Ca2Pt2In (Immm) / r2SCAN meta-GGA / width of the hyperbolic frequency range 0.00 eV / ⟨ε2^inter⟩ (800–2500 nm) 20
Zn2Au2ZrSc (No. 164) / r2SCAN meta-GGA / width of the hyperbolic frequency range 0.00 eV / ⟨ε2^inter⟩ (800–2500 nm) 31